First-principles data

formula & symmetry & case & theory & computed band gap [eV] & experiment \\
\hline
trigonal NaCsPH & P3m1 & - & DFT (LDA) & 0.90 & - \\
Cu3Ti-type SnCu₃ & - & (001) face, 14.3 Å thick layer & DFT-HSE06 & 0.00 & bulk SnCu3 (phase not stated): band gap = 0 eV (a metal, no gap) \\
tetragonal Zn₂Ag₂La & I4/mmm & (100) face, 8.5 Å thick layer & HSE12s & 0.00 & - \\
BaPdInSn2 & I4mm & (100) surface, 7.3 Å film & DFT-r2SCAN & 0.00 & - \\
tetragonal Ni₂RhRu & I4̄m2 & (100) face, 7.2 Å thick layer & DFT-r2SCAN & 0.00 & - \\
rhombohedral Sb₄SiSe₇S & R3m & - & DFT-HSE06 & 1.11 & - \\
orthorhombic bismuth oxysulphide & Pnnm & - & DFT-HSE06 & 1.60 & - \\
Au3Ge2 & P-1 & (100) surface, 19.5 Å film & DFT-r2SCAN & 0.00 & - \\